Calculated properties

glassy InGaZnO$_4$, Ga atom (bonded to 5 O; 3.84 Å from the defect) at an O vacancy (charge +2; the missing O was bonded to 2 In and 1 Zn; nearest metals Zn at 2.0 Å, In at 2.1 Å, In at 2.3 Å, Zn at 2.7 Å and Zn at 3.1 Å) by LAK on r2SCAN geometries (remark: such values missed their lab check; a learned potential made the glass; the sign means little, as η is near 1) → quadrupole coupling C_Q of ⁷¹Ga 18.7 MHz